Simulation summary

| Compound | Space group | Theory | E_f [eV per atom] |
|---|---|---|---|
| CoNiHf3Si4 | Cm | PET-OMat-S (machine-learned potential) | -0.76 |
| tetragonal intermetallic MnCo2Pt9 | P4/mmm, no. 123 | DFT (r2SCAN) | -0.27 |